First-principles data

When an N-decorated O vacancy near the SiO<sub>2</sub>/Si(001) interface in model 2 (0.8 angstroms inside the silicon from interface 1) is calculated with hybrid DFT (HSE06) (remark: one site in one model; shallow levels aren't counted; includes a wider rearrangement of the stack; its depth differs with its charge), the most stable defect charge state with the Fermi energy at the top of the silicon valence band is 1 e and the stable charge state at the Si CBM is 0.00 e.